Calculated properties

When an AlCaO6SiSm(11-20) slab (R3) is calculated with r²SCAN, the surface formation energy is 1.64 J/m2.
When a Hf2N3NbO2(010) slab (Cmcm) is calculated with r²SCAN, the surface formation energy is 1.32 J/m2.